Calculated properties

crystal, symmetry, system, method, density of states within about 0.4 eV of the Fermi energy [states/eV per atom]
MgZr6Al, "P4/mmm, No. 123", "Ga incorporated on the Al sublattice, 1 of 4 replaced", OFR2, 0.954
Cu3SbTe4, "I-42m, No. 121", -, DFT (PBEsol), 0.402